Simulation summary

Crystal	Symmetry	System	Theory	E_form [eV atom⁻¹]
Nb2SeI6	P-1	-	r²SCAN+rVV10	-0.63
MoTcCl7	C2/m	-	r²SCAN+U	-1.11
Ni6Fe3Si3O16	R3m	-	r²SCAN	-1.86
Li2MgH4	Pbam	-	r²SCAN	-0.36
KBaBiCl6	Pc	-	r²SCAN+rVV10	-2.02
Li2MoO3	C2/m	-	r²SCAN	-2.17
Ba2SrAg3P3	P-62m	-	HSEsol	-0.83
NaNiFeF7	Imma	-	r²SCAN+U	-2.39
TcP2O7	C2/c	-	r²SCAN	-2.13
CoMn2F6	C2/c	-	r²SCAN+U	-2.73
TlPbBiF6	Imm2	-	r²SCAN	-2.42
NbClF3	C2/m	-	r²SCAN+rVV10	-2.85
Ho3InO6	R3	-	optB86b-vdW	-3.23
NaRuO2	P-1	NM calculation	r²SCAN+rVV10	-1.37
KTlO	C2/m	-	PBE	-0.96
V2OsIr2Zn	P-4m2	-	r²SCAN	-0.38
HfHg	P4/nmm	-	r²SCAN	-0.08
NiPd	Fd-3m	-	r²SCAN	0.07
Ba4Fe3ZrO12	P4/mmm	-	r²SCAN	-2.54
NaMg3InTe5	P3m1	-	r²SCAN+rVV10	-0.88
BeMnF4	Cmm2	-	r²SCAN+U+rVV10	-3.16
Ti4MoAl5	P4/m	-	r²SCAN	-0.41
FeRhO3	R3c	-	r²SCAN	-1.28
RbAgPd2F6	Pmn2_1	-	r²SCAN	-1.71